First-principles data

Q: What does DFT-r2SCAN give for Zr2PSeS (space group P2/m) (remark: doubtful: it includes the strain energy of another functional's geometry)?
A: The ΔHf is -1.62 eV per atom.

Task: estimate the DFT-r2SCAN result for Ba2GaTe4 (space group P21/m).
Answer: ΔHf -1.36 eV per atom

Q: What does MACE-MPA-0 (machine-learned potential) give for MgBeSe2 (space group P-4m2)?
A: The ΔHf is -0.96 eV per atom.

Task: estimate the DFT (LDA) result for Al3Ni2 (space group Immm) (remark: doubtful: it includes the strain energy of another functional's geometry).
Answer: ΔHf -0.38 eV per atom
In the lab, Al3Ni2 (hexagonal, P-3m1) shows a formation enthalpy of -282.4 kJ/mol, or -0.5854 eV/atom (298 K).

Q: What does DFT-PBEsol give for Ba2CN2Cl2 (space group C2/m)?
A: The ΔHf is -1.66 eV per atom.

Q: What does DFT (LDA) give for Cu8Se3O (space group F-43m)?
A: The ΔHf is 0.17 eV per atom.

Q: What does AM05 give for ordered Sc0.625Al0.375N (space group Pmmm) (remark: doubtful: it includes the strain energy of another functional's geometry)?
A: The ΔHf is -1.83 eV per atom.

Task: estimate the SevenNet-0 (machine-learned potential) result for MgSF (space group C2/m).
Answer: ΔHf -2.06 eV per atom